DFT results

- α-cristobalite SiO2(101) with 4.9 single silanols per nm², C atom (in a molecule with no bond to the surface; bonded to N and 3 C; one of 2 alike) of intact adsorbed SiH2(NHtBu)2, coverage 0.61 per nm²: HSE06 ΔSCF on r2SCAN+rVV10 geometries (remark: its lab check passed, but had no case like this) C 1s core-electron binding energy (CEBE) from the adsorbate-free substrate's vacuum level on a scale anchored to one measured line 291.85 eV
- Ru(0001) (clean surface), C atom (bonded to 2 H and 2 C; 3.7 Å above the adsorbate-free surface's top heavy atom; one of 3 alike) of intact adsorbed HexSH, adsorbate coverage of 0.99 per nm²: RPBE ΔSCF on r2SCAN+rVV10 geometries (remark: its lab check passed, but had no case like this; at best metastable, as a reacted form is lower) C 1s BE (vs. E_F, one-point calibration to experiment) 284.47 eV
- am-HfO2 with a surface OH concentration of 6.7 per nm², C atom (bonded to 3 H and Al; C-Al 1.96 Å) of intact adsorbed AlMe3, adsorbate coverage of 0.84 per nm²: PBEsol ΔSCF on r2SCAN+rVV10 geometries (remark: its lab check passed, but had no case like this; one small patch, and a learned potential made the glass; a bond of the surface opens) C 1s core-electron binding energy (CEBE) from the adsorbate-free substrate's vacuum level on a scale anchored to one measured line 287.81 eV